Q: What does r2SCAN+rVV10 give for the etch step (*Ge)2Ge(OH)2 + H2O(g) + NH3(g) → (*Ge)Ge(OH)3 + *GeH + NH3(g) (H2O breaking the Ge-Ge back bond, with NH3 as the proton's relay; once the site has reacted with 1 H2O) on (100) germanium with a 2×1 dimer reconstruction and every dimer atom singly H-terminated (1.28 nm² supercell)?
A: The change in the cell's outward dipole (after the step, with any gaseous product gone, from the surface before the step) is -0.02 e Å.